Computed values

crystal & space group & system & theory & remark & formation enthalpy [eV/atom] \\
\hline
ordered Zr$_{0.5}$Hf$_{0.5}$O$_{2}$ & #115 & - & DFT-PBE & - & -3.41 \\
HfSiN & #65 & - & PET-OMat-S (machine-learned potential) & - & -0.38 \\
BiScSeTe$_{2}$ & - & sheet & DFT-PBE & - & -0.79 \\
ordered Sc$_{0.6}$Ga$_{0.4}$N & #139 & - & DFT-PBEsol & - & -1.26 \\
ordered PtPdGe$_{0.5}$Sn$_{0.5}$ & #47 & - & SCAN & - & -0.49 \\
CdP4 & P21/c & - & revTPSS & doubtful: it includes the strain energy of another functional's geometry & -0.04 \\
Ga2B4N3P3 & Amm2 & - & PBE+D3(BJ) & - & -0.06 \\
Na2SnCSbO7 & P21/m & - & DFT-PBEsol & - & -1.56 \\
Nb4CN3 & Cmmm & - & SevenNet-0 (machine-learned potential) & - & -0.86 \\
ordered CdTe$_{0.75}$Se$_{0.25}$ & #215 & - & revTPSS & - & -0.40 \\
Ba$_{3}$Ti$_{2}$SnO$_{9}$ & #8 & - & revPBE & doubtful: it includes the strain energy of another functional's geometry & -2.58 \\
TiWVN3 & Imm2 & - & DFT (LDA) & doubtful: it includes the strain energy of another functional's geometry & -1.27 \\
α-Cs$_{3}$Sb$_{2}$Cl$_{9}$ & #150 & - & DFT (LDA) & doubtful: it includes the strain energy of another functional's geometry & -1.61 \\
CoIn$_{2}$TiN$_{4}$ & #187 & - & DFT (LDA) & doubtful: it includes the strain energy of another functional's geometry & -0.36 \\
NaFeSn$_{2}$O$_{6}$ & #15 & spins ferromagnetic & DFT-PBE & doubtful: it includes the strain energy of another functional's geometry & -1.35 \\
ordered Ba$_{0.5}$Sr$_{0.5}$MnO$_{3}$ & #187 & spins ferromagnetic & SCAN & doubtful: it includes the strain energy of another functional's geometry & -2.66 \\